Simulation summary

Nd₆Ge₃Se₁₄ [P3]
functional: r2SCAN+rVV10
shear modulus: 30 GPa
Young's modulus: 78 GPa

MgHgSeS (112̄0) [R3m]
functional: r2SCAN+rVV10
surface energy: 0.47 J/m2